DFT results

formula, case, method, remark, change in electron barrier height on polarisation reversal (pointing away from the electrode minus towards it) [eV]
orthorhombic (Pca2_1) ZrO2(001) ferroelectric capacitor with Ti-terminated TiN(111) electrodes at zero bias, "8 cation planes thick, rock-salt TiN strained to fit the film, abrupt single-domain model, polarization counted from cubic fluorite, with 1 O removed for each outermost cation at its top interface, at the bottom electrode", r2SCAN+rVV10, "this method missed its lab check; a band edge is near the Fermi level in r2SCAN+rVV10, so carriers may spill into the film; electrons in the film probably pin an interface's barrier; includes any change in the interface's bonding", 0.58